RPBE + Boltzmann transport gives Rh2 Si1 (space group Pnma, no. 62) (remark: the same calculation in r2SCAN missed its lab check; the mean free path is too short for Boltzmann transport to be reliable) an electrical resistivity due to phonon scattering at 295 K, current along a of 64.4 μΩ·cm, an electron-phonon resistivity at 295 K along [010] of 70.8 μΩ·cm, a phonon-limited electrical resistivity along c at 295 K of 45.2 μΩ·cm and a directionally averaged electron-phonon resistivity at 295 K of 57.9 μΩ·cm.